First-principles data

amorphous In-Ga-Zn-O (In:Ga:Zn = 5:1:6), In atom (bonded to 5 O; to 6 O without the defect; 3.36 Å from the defect) at interstitial H (charge -1; as a hydroxyl; nearest metals Ga at 2.4 Å, In at 2.5 Å, Ga at 2.5 Å, Zn at 2.6 Å and Zn at 2.6 Å) by r2SCAN (remark: such values missed their lab check, which had only other elements; a learned potential made the glass; it may ionize in a larger cell; metals trap two of the electrons, and in HSE06 such forms are almost never as stable as charge +1; includes a lasting rearrangement of the glass) -> quadrupole coupling C_Q of ¹¹⁵In 182 MHz, field-gradient asymmetry η 0.41
In-Ga-O in the amorphous phase (In:Ga at. ratio 1:5), In atom (bonded to 6 O at 2.05 to 2.65 Å), defect-free, quenched sample 5 by HSE06 on r2SCAN geometries (remark: such values missed their lab check, which had only other elements; a learned potential made the glass) -> quadrupole coupling C_Q of ¹¹⁵In 413 MHz
amorphous In-Ga-Zn-O (In:Ga:Zn = 2:3:1), In atom (bonded to 5 O at 2.10 to 2.20 Å), defect-free, quenched sample 7 by HSE06 on r2SCAN geometries (remark: such values missed their lab check, which had only other elements; a learned potential made the glass) -> quadrupole coupling C_Q of ¹¹⁵In 213 MHz
In-Zn-O in the amorphous phase (In:Zn at. ratio 1:2), In atom (bonded to 5 O; 3.18 Å from the defect) at an O vacancy holding two H (charge +2; as one H on metal and a hydroxyl; the missing O was bonded to 2 In and 1 Zn; nearest metals Zn at 1.9 Å, In at 2.0 Å, In at 2.0 Å, In at 3.2 Å and Zn at 3.9 Å) by HSE06 on r2SCAN geometries (remark: such values missed their lab check, which had only other elements; a learned potential made the glass) -> quadrupole coupling C_Q of ¹¹⁵In -200 MHz
In-Zn-O in the amorphous phase (In:Zn at. ratio 2:1), In atom (bonded to 5 O at 2.05 to 2.23 Å), defect-free, quenched sample 7 by HSE06 on r2SCAN geometries (remark: such values missed their lab check, which had only other elements; a learned potential made the glass) -> quadrupole coupling C_Q of ¹¹⁵In -164 MHz
amorphous In-Ga-Zn-O (In:Ga:Zn = 3:1:1), In atom (bonded to 6 O; 3.21 Å from the defect) at interstitial H (charge -1; as a hydroxyl; nearest metals Zn at 2.3 Å, In at 2.4 Å, In at 2.5 Å, In at 3.0 Å and In at 3.2 Å) by HSE06 on r2SCAN geometries (remark: such values missed their lab check, which had only other elements; a learned potential made the glass; it may ionize in a larger cell; metals trap two of the electrons, and in HSE06 such forms are almost never as stable as charge +1) -> quadrupole coupling C_Q of ¹¹⁵In 275 MHz
amorphous In-Ga-Zn-O (In:Ga:Zn = 4:1:1), In atom (bonded to 5 O; 2.77 Å from the defect) at an O vacancy (charge +2; the missing O was bonded to 2 In and 1 Ga; nearest metals In at 2.3 Å, Ga at 2.6 Å, In at 2.8 Å, Zn at 3.0 Å and In at 3.8 Å) by LAK on r2SCAN geometries (remark: such values missed their lab check, which had only other elements; a learned potential made the glass) -> quadrupole coupling C_Q of ¹¹⁵In 449 MHz
In2O3 (amorphous), In atom (bonded to 6 O; 2.78 Å from the defect) at an O vacancy (charge +2; the missing O was bonded to 4 In; nearest metals In at 2.2 Å, In at 2.6 Å, In at 2.7 Å, In at 2.8 Å and In at 3.6 Å) by LAK on r2SCAN geometries (remark: such values missed their lab check, which had only other elements; a learned potential made the glass; includes a lasting rearrangement of the glass) -> quadrupole coupling C_Q of ¹¹⁵In 180 MHz
amorphous In-Zn oxide (In:Zn = 5:1), In atom (bonded to 5 O; 3.84 Å from the defect) at an O vacancy holding one H (charge +1; as H on metal; the missing O was bonded to 1 In and 2 Zn; nearest metals Zn at 1.8 Å, Zn at 1.9 Å, In at 2.0 Å, In at 3.2 Å and In at 3.7 Å) by LAK on r2SCAN geometries (remark: such values missed their lab check, which had only other elements; a learned potential made the glass) -> quadrupole coupling C_Q of ¹¹⁵In 191 MHz
amorphous In-Ga-Zn-O (In:Ga:Zn = 2:1:2), In atom (bonded to 6 O at 2.10 to 2.33 Å), defect-free, quenched sample 6 by HSE06 on r2SCAN geometries (remark: such values missed their lab check, which had only other elements; a learned potential made the glass) -> quadrupole coupling C_Q of ¹¹⁵In 227 MHz
In-Ga-O in the amorphous phase (In:Ga at. ratio 2:1), In atom (bonded to 6 O at 2.06 to 2.65 Å), defect-free, quenched sample 8 by HSE06 on r2SCAN geometries (remark: such values missed their lab check, which had only other elements; a learned potential made the glass; the sign means little, as η is near 1) -> quadrupole coupling C_Q of ¹¹⁵In 229 MHz
amorphous In-Ga-Zn-O (In:Ga:Zn = 2:1:3), In atom (with a share of the trapped electrons; neighbours O at 2.10, 2.30, 2.30, 2.39 and 2.43 Å; nearest metal In at 2.73 Å; 1.76 Å from the defect) at an O vacancy with one H 2.2 Å away (charge -1; as H on metal; the missing O was bonded to 1 Ga and 2 Zn; the metals nearest to the vacant site are In at 1.6 Å, In at 1.8 Å, Ga at 2.5 Å, Zn at 2.6 Å and Zn at 3.2 Å) by r2SCAN (remark: such values missed their lab check, which had only other elements; a learned potential made the glass; the structure isn't a minimum in HSE06; metals trap two of the electrons, and in HSE06 such forms are almost never as stable as charge +1; includes a lasting rearrangement of the glass) -> quadrupole coupling C_Q of ¹¹⁵In -427 MHz, field-gradient asymmetry η 0.27
amorphous In-Ga-Zn-O (In:Ga:Zn = 10:1:1), In atom (bonded to 6 O at 2.12 to 2.43 Å), defect-free, quenched sample 5 by HSE06 on r2SCAN geometries (remark: such values missed their lab check, which had only other elements; a learned potential made the glass; the sign means little, as η is near 1) -> quadrupole coupling C_Q of ¹¹⁵In -212 MHz
amorphous InGaZnO4 generated with a cooling rate of 3 K/ps, In atom (with a share of the trapped electrons; neighbours O at 2.17, 2.19, 2.23, 2.38 and 2.50 Å; nearest metal In at 2.86 Å; 1.93 Å from the defect) at an O vacancy holding one H (charge -1; as H on metal; the missing O was bonded to 2 In and 1 Zn; nearest metals In at 1.8 Å, In at 1.9 Å, Zn at 2.2 Å, Ga at 3.3 Å and Zn at 3.5 Å) by HSE06 on r2SCAN geometries (remark: such values missed their lab check, which had only other elements; a learned potential made the glass; it may ionize in a larger cell; metals trap two of the electrons, and in HSE06 such forms are almost never as stable as charge +1) -> quadrupole coupling C_Q of ¹¹⁵In -229 MHz, field-gradient asymmetry η 0.45
In-Zn-O in the amorphous phase (In:Zn at. ratio 1:3), In atom (neighbours O at 2.08, 2.15, 2.24 and 2.31 Å; H at 1.76 Å; nearest metal Zn at 2.95 Å; 1.76 Å from the defect) at interstitial H (charge -1; as H on metal; nearest metals In at 1.8 Å, Zn at 2.5 Å, Zn at 2.6 Å, Zn at 2.7 Å and Zn at 3.2 Å) by LAK on r2SCAN geometries (remark: such values missed their lab check, which had only other elements; a learned potential made the glass; usually not the lowest form at this charge) -> quadrupole coupling C_Q of ¹¹⁵In -302 MHz, field-gradient asymmetry η 0.53
In-Ga-O in the amorphous phase (In:Ga at. ratio 3:1), In atom (bonded to 6 O at 2.12 to 2.19 Å), defect-free, quenched sample 6 by r2SCAN (remark: such values missed their lab check, which had only other elements; a learned potential made the glass) -> quadrupole coupling C_Q of ¹¹⁵In 100 MHz, field-gradient asymmetry η 0.56
amorphous In-Ga-Zn-O (In:Ga:Zn = 1:3:6), In atom (bonded to 5 O at 2.10 to 2.18 Å), defect-free, quenched sample 5 by r2SCAN (remark: such values missed their lab check, which had only other elements; a learned potential made the glass) -> quadrupole coupling C_Q of ¹¹⁵In 330 MHz, field-gradient asymmetry η 0.47
In-Ga-O in the amorphous phase (In:Ga at. ratio 1:2), In atom (bonded to 6 O at 2.09 to 2.58 Å), defect-free, quenched sample 4 by r2SCAN (remark: such values missed their lab check, which had only other elements; a learned potential made the glass) -> quadrupole coupling C_Q of ¹¹⁵In 296 MHz, field-gradient asymmetry η 0.33
amorphous In-Ga-Zn-O (In:Ga:Zn = 1:2:1), In atom (bonded to 5 O at 2.10 to 2.21 Å), defect-free, quenched sample 8 by HSE06 on r2SCAN geometries (remark: such values missed their lab check, which had only other elements; a learned potential made the glass) -> quadrupole coupling C_Q of ¹¹⁵In 254 MHz
In-Ga-O in the amorphous phase (In:Ga at. ratio 1:1), In atom (bonded to 6 O at 2.05 to 2.49 Å), defect-free, quenched sample 5 by HSE06 on r2SCAN geometries (remark: such values missed their lab check, which had only other elements; a learned potential made the glass; the sign means little, as η is near 1) -> quadrupole coupling C_Q of ¹¹⁵In 144 MHz
In-Zn-O in the amorphous phase (In:Zn at. ratio 1:5), In atom (bonded to 5 O; 3.31 Å from the defect) at an O vacancy (charge +2; the missing O was bonded to 1 In and 3 Zn; nearest metals Zn at 2.0 Å, Zn at 2.2 Å, Zn at 2.5 Å, In at 2.6 Å and In at 3.3 Å) by LAK on r2SCAN geometries (remark: such values missed their lab check, which had only other elements; a learned potential made the glass) -> quadrupole coupling C_Q of ¹¹⁵In -150 MHz
amorphous In-Ga-Zn-O (In:Ga:Zn = 1:1:2), In atom (bonded to 5 O; 3.35 Å from the defect) at interstitial H (charge -1; as H on metal; nearest metals Zn at 1.7 Å, Ga at 1.7 Å, Zn at 2.6 Å, Ga at 3.2 Å and In at 3.3 Å) by r2SCAN (remark: such values missed their lab check, which had only other elements; a learned potential made the glass; usually not the lowest form at this charge; includes a lasting rearrangement of the glass) -> quadrupole coupling C_Q of ¹¹⁵In 212 MHz, field-gradient asymmetry η 0.12
amorphous In-Ga-Zn-O (In:Ga:Zn = 5:1:3), In atom (bonded to 6 O; to 5 O without the defect; 3.60 Å from the defect) at interstitial H (charge -1; as H on metal; nearest metals Zn at 1.7 Å, Zn at 1.9 Å, In at 2.3 Å, Ga at 2.4 Å and Zn at 3.1 Å) by r2SCAN (remark: such values missed their lab check, which had only other elements; a learned potential made the glass; usually not the lowest form at this charge) -> quadrupole coupling C_Q of ¹¹⁵In 145 MHz, field-gradient asymmetry η 0.84
amorphous In-Ga-Zn oxide (In:Ga:Zn = 3:2:1), In atom (with a share of the trapped electrons; neighbours O at 2.16, 2.22, 2.22 and 2.29 Å; nearest metal Zn at 3.01 Å; 1.89 Å from the defect) at an O vacancy (charge 0; the missing O was bonded to 3 In and 1 Zn; nearest metals In at 1.9 Å, Zn at 1.9 Å, In at 2.1 Å, In at 3.2 Å and Zn at 3.5 Å) by r2SCAN (remark: such values missed their lab check, which had only other elements; a learned potential made the glass; it may ionize in a larger cell) -> quadrupole coupling C_Q of ¹¹⁵In 87 MHz, field-gradient asymmetry η 0.32